Calculated properties

crystal, symmetry, system, theory, κ_lat [W/(m·K)], lattice contribution to thermal conductivity in the isotopically pure limit [W/(m·K)], phonon thermal conductivity for a grain size of 100 nm [W/(m·K)], phononic thermal diffusivity [mm²/s], C_V/V [MJ/(m³ K)], heat-capacity-weighted anharmonic phonon linewidth as a percentage of frequency
hexagonal La3AgSnS7, P63, at 600 K, r²SCAN, 0.91, 0.91, 0.77, 0.54, 1.69, 4.8